Computed values

We ran PW91 on Hf2MoNbO8 (Amm2) and found that its density of states N(E) averaged over approximately E_F ± 0.4 eV is 0.308 states/eV per atom, its spin polarization around the Fermi energy is -27.75 % and its largest single-site spin moment (m_max) is 1.373 μ_B.

When Ir5NiGe3Si3 (Imm2) is calculated with r2SCAN, the density of states N(E) averaged over approximately E_F ± 0.4 eV is 0.346 states/eV per atom.

When MoTi4V2N7 (R3m) is calculated with r2SCAN, the density of states N(E) averaged over approximately E_F ± 0.4 eV is 0.522 states/eV per atom.

When Ti4W3IrSi8 (Pm) (uniaxial strain ε = +3% along [010]) is calculated with PBE, the density of states N(E) averaged over approximately E_F ± 0.4 eV is 0.590 states/eV per atom.

When ScRe6Ge6 (P6/mmm) (on the lattice of ScMn6Ge6) is calculated with RPBE, the density of states N(E) averaged over approximately E_F ± 0.4 eV is 0.643 states/eV per atom.

We ran PBE+D3(BJ) on TaW2MoS8 (P-6m2) (under biaxial strain of -1% in the (0001) plane) and found that its density of states N(E) averaged over approximately E_F ± 0.4 eV is 0.174 states/eV per atom, its strain energy is 3.566 meV per atom and its average in-plane stress (σ_xx + σ_yy)/2 (tensile > 0) is -2.992 GPa.

We ran PBE on ScMnCo (Amm2) (remark: doubtful) and found that its density of states N(E) averaged over approximately E_F ± 0.4 eV is 1.093 states/eV per atom, its spin polarization around the Fermi energy is -0.93 % and its largest single-site spin moment (m_max) is 2.217 μ_B.

When WMo7N8 (P2/m) (uniaxial strain ε = +2% along [100]) is calculated with PBE, the density of states N(E) averaged over approximately E_F ± 0.4 eV is 0.419 states/eV per atom, the strain energy is 6.329 meV per atom and the uniaxial normal stress (compression negative) is 9.763 GPa.

When W3TaSe5Te3 (Pm) is calculated with PBE+D3(BJ) (remark: doubtful), the density of states N(E) averaged over approximately E_F ± 0.4 eV is 0.302 states/eV per atom.

When NbMo3N4 (P-6m2) (under biaxial strain of +0.5% in the (0001) plane) is calculated with PBE (remark: doubtful: the average over energy may be far from the value at the Fermi level itself, and can even change the other way), the density of states N(E) averaged over approximately E_F ± 0.4 eV is 0.460 states/eV per atom.

We ran PBE on Nd2Ir2O7 (Fd-3m) (+1.5% biaxial strain in the (001) plane) (remark: doubtful: the average over energy may be far from the value at the Fermi level itself, and can even change the other way) and found that its density of states N(E) averaged over approximately E_F ± 0.4 eV is 0.922 states/eV per atom and its spin polarization around the Fermi energy is 53.73 %.

We ran PBE on alpha-dicobalt silicide (FM ordering) and found that its density of states N(E) averaged over approximately E_F ± 0.4 eV is 0.981 states/eV per atom, its spin polarization around the Fermi energy is -7.72 % and its largest single-site spin moment (m_max) is 0.400 μ_B.

We ran PBE on RuAl2N3 (Pmmn) and found that its density of states N(E) averaged over approximately E_F ± 0.4 eV is 0.325 states/eV per atom.

When RbNb2O6 (Fd-3m) (in the RbW2O6 lattice) is calculated with LDA, the density of states N(E) averaged over approximately E_F ± 0.4 eV is 0.535 states/eV per atom.

When Ti2TaCo6Pt3 (Pmm2) is calculated with LDA, the density of states N(E) averaged over approximately E_F ± 0.4 eV is 0.903 states/eV per atom.

When Ti3TaNb4Ru8 (P4mm) (under biaxial strain of -0.5% in the (100) plane) is calculated with PBE, the density of states N(E) averaged over approximately E_F ± 0.4 eV is 0.793 states/eV per atom and the average in-plane stress (σ_xx + σ_yy)/2 (tensile > 0) is -1.970 GPa.

We ran PBE on In2NAs (P3m1) (under biaxial strain of -0.75% in the (0001) plane) and found that its density of states N(E) averaged over approximately E_F ± 0.4 eV is 0.160 states/eV per atom, its strain energy is 1.043 meV per atom and its average in-plane stress (σ_xx + σ_yy)/2 (tensile > 0) is -0.873 GPa.

We ran PBE+D3(BJ) on black arsenic (P = 2 GPa) and found that its density of states N(E) averaged over approximately E_F ± 0.4 eV is 0.145 states/eV per atom and its largest normal-mode wavenumber at the simulation cell's Brillouin-zone center is 250.9 1/cm.

We ran PBEsol on CaMgPt6O8 (Pm-3) (under biaxial strain of +3% in the (110) plane) (remark: doubtful) and found that its density of states N(E) averaged over approximately E_F ± 0.4 eV is 0.248 states/eV per atom.

When Lu5Sn3 (P63/mcm) is calculated with r2SCAN (remark: doubtful: the average over energy may be far from the value at the Fermi level itself, and can even change the other way), the density of states N(E) averaged over approximately E_F ± 0.4 eV is 0.476 states/eV per atom.

When SnSeS (P-3m1) is calculated with rev-vdW-DF2, the density of states N(E) averaged over approximately E_F ± 0.4 eV is 0.428 states/eV per atom.

When VW2MoSi8 (P2/m) (under biaxial strain of +2% in the (010) plane, other dimensions fixed) is calculated with WC, the density of states N(E) averaged over approximately E_F ± 0.4 eV is 0.259 states/eV per atom.

When Cs2HgGeBr6 (P4/mmm) (-2% biaxial strain in the (001) plane) is calculated with LDA, the density of states N(E) averaged over approximately E_F ± 0.4 eV is 0.074 states/eV per atom.

When TiPtSi (Pnma) (in the ZrPtSi lattice) is calculated with r2SCAN, the density of states N(E) averaged over approximately E_F ± 0.4 eV is 0.481 states/eV per atom.